Calculated properties

We ran r2SCAN meta-GGA on LiCu in Pm-3m and found that its net magnetization is 0.00 μB per atom.